DFT results

Compound  System  Functional  Remark  Isotropic ²⁷Al hyperfine coupling a [MHz]  Axial ²⁷Al hyperfine coupling b (A∥ = a + 2b) [MHz]
w-AlN  complex of a substitutional oxygen impurity at the nitrogen site and a substitutional zirconium impurity at the aluminum site, charge 0, spin 1, about Cs symmetry, nucleus: Al with 1 O at 1.82 Å and 3 N at 1.85 to 1.88 Å, 3.21 Å from the atom with the most spin, mean of 2 alike  HSE06  the ground state is unsure; the isotropic part lacks core polarization  5.12  0.49